With PET-OMAD-S (machine-learned potential), we obtain for LiAgAuTaTe4 (space group P222, No. 16) an average volume per atom of 31.8 A^3/atom.
Calculations on C12H24N2Te2 (space group P-1, No. 2) with PBEsol+D3(BJ) yield an electron band mass of 2.81 mₑ.
Calculations on Ta2Ni12AlGa (space group I4/mmm, No. 139) with PET-OMat-S (machine-learned potential) yield a Voigt–Reuss–Hill shear modulus of 100.7 GPa, a Hill-averaged Young's modulus of 259.3 GPa, a C11 of 350.3 GPa, a C12 of 109.7 GPa, a C13 of 156.9 GPa and a C33 of 286.9 GPa.
Calculations on Co2C (space group Pbcn) with PBEsol yield a formation energy of 0.03 eV per atom. Measurements on Co2C (Pnnm) find a formation enthalpy of 0.057764 eV/atom (298 K).
Calculations on Pb2CdBr6 (space group P-31m) with mBEEF yield a computed minimum direct band gap of 3.417 eV.
With LDA (VWN), we obtain for RhPdIn2 (space group P4/mmm, No. 123) (initial space group P4/mmm, form 2) an electronic density of states near the Fermi level (within about 0.2 eV) of 0.523 states/eV per atom and an average electron speed at the Fermi level of 4.957 10⁵ m/s.
With r2SCAN, we obtain for In4GaAs5 (space group I-4) an a-axis lattice constant of 9.512 Å, a c-axis lattice parameter of 6.021 Å, a ρ_calc of 5.508 g/cm3 and a mean nearest-neighbour (NN) spacing of 2.552 Å.
Calculations on LiNbO3-type ZnGeO3 (space group R3c) (-2.4% biaxial strain in the (11-20) plane) with r2SCAN yield a median photon energy of the optical transitions of 10.80 eV, a strain energy of 15.26 meV atom⁻¹ and a mean in-plane stress (negative in compression) of -10.67 GPa.
With r2SCAN, we obtain for LaYSn2Sb2O12 (space group P31m, No. 157) (+2.25% (0001) biaxial strain) a computed minimum direct band gap of 2.391 eV.
Calculations on CaAg2Ge2 (space group I4/mmm, No. 139) (+1.5% (001) biaxial strain) with LDA yield an electronic density of states near the Fermi level (within about 0.2 eV) of 0.299 states/eV per atom.
With r2SCAN+D3(BJ), we obtain for O1-nickel(IV) oxide (space group P-3m1, No. 164) (under +1.12% shear between [11-20] and [1-100]) (remark: doubtful) an electron band mass of 0.79 mₑ.
Calculations on CuAsN2 (space group C2) with r2SCAN yield a ρ_calc of 5.970 g/cm3, a mean nearest-neighbour (NN) spacing of 1.854 Å, an a-axis lattice constant of 6.404 Å, a unit cell dimension b of 8.450 Å, a c-axis lattice parameter of 6.854 Å and a conventional-cell β of 92.74 deg.
Calculations on Sr3Mg3In2Ga (space group P-62m) with PBEsol yield a lowest ω_opt(Γ) (< 0 if imaginary) of 62.11 cm-1.
Calculations on V3Ru4Zn (space group R-3m, No. 166) with r2SCAN yield an a-axis lattice constant of 4.217 Å, a c-axis lattice parameter of 20.67 Å, a ρ_calc of 9.742 g/cm3 and a mean nearest-neighbour (NN) spacing of 2.544 Å.
With r2SCAN, we obtain for Pt2Al (space group P63/mmc) an electronic density of states near the Fermi level (within about 0.2 eV) of 0.293 states/eV per atom.
Calculations on CuAu-type copper gallium ditelluride with mBEEF yield an average volume per atom of 27.0 A^3/atom.
Calculations on HgBrI (space group Cmc21) (at 4 GPa) with r2SCAN+D3(BJ) yield a photon energy at which the absorption coefficient reaches 10 μm⁻¹ of 2.352 eV, an optical reflectivity at a wavelength of 589 nm of 27.26 %, a real refractive index (589 nm) of 3.178, a k (589 nm) of 0.148, a real refractive index (193 nm) of 2.333 and a k (193 nm) of 1.572.
With PET-OMat-S (machine-learned potential), we obtain for Fe3Cu4 (space group R3, No. 146) (+3% (10-10) biaxial strain) a strain energy of 14.54 meV atom⁻¹ and a mean in-plane stress (negative in compression) of 6.385 GPa.
With DSH, we obtain for Ca5P8 (space group C2/m, No. 12) (+2% (001) biaxial strain) a computed Eg of 2.05 eV.
Calculations on MnRuSi4 (space group P4/mmm, No. 123) (keeping the MnFeSi4 lattice) with PBEsol yield a mean nearest-neighbour (NN) spacing of 2.313 Å and a ⟨dNN⟩ (Ru site, 8-fold coordination) of 2.433 Å.
With GW (G0W0@r2SCAN), we obtain for BaSrLaBiO6 (space group Cm, No. 8) a computed minimum direct band gap of 4.125 eV and a median photon energy of the optical transitions of 9.654 eV.
Calculations on SrTaBiO6 (space group P312, No. 149) with r2SCAN yield a formation energy of -2.36 eV per atom.
Calculations on V4ZnAlC2 (space group P-6m2, No. 187) with HISS yield an electronic density of states near the Fermi level (within about 0.2 eV) of 0.471 states/eV per atom.
With HSE06, we obtain for KNa4Cl5 (space group Immm, No. 71) a ΘD (elastic) of 286.8 K.